Task: estimate the GGA-PBEsol result for Zn3BeTe3S [R3m].
Answer: directionally averaged hole effective mass (harmonic mean) 0.300 mₑ

Q: What does r2SCAN+D3(BJ)-ATM give for thiourea (CH4N2S) phase VI [Pnma] (at 3 GPa)?
A: The directionally averaged hole effective mass (harmonic mean) is 1.625 mₑ.

Q: What does AM05 give for AuNaO2 [Cmcm] (+3% uniaxial strain along [010]) (remark: doubtful)?
A: The directionally averaged hole effective mass (harmonic mean) is 2.151 mₑ.

Task: estimate the GGA-PBEsol result for Y2Si2O7 [P21/m] (+0.5% biaxial strain in the (010) plane).
Answer: directionally averaged hole effective mass (harmonic mean) 4.403 mₑ, strain energy Es 0.249 meV atom⁻¹ and average in-plane stress (tensile positive) 0.854 GPa